At the transition-state theory on HSE06-D3(BJ)//r²SCAN+rVV10 with a ωB97M-V cluster correction level, the reaction Si2H6(g) → SiH3* + SiH3* (dissociative adsorption) at the two atoms of the upper terrace's last dimer (bare Si and bare Si) on Si(001)-(2×1) with SB steps having rebonded edges and H passivation away from the reaction site (periodic surface cell, 4.73 nm²) (remark: r2SCAN+rVV10 missed its lab check on barriers) shows a base-10 logarithm of the rate constant (s⁻¹) at 800 °C, with the adsorbed state as the initial state of 9.4 and a base-10 logarithm of the rate constant (s⁻¹) at 1000 °C, with the adsorbed state as the initial state of 9.8.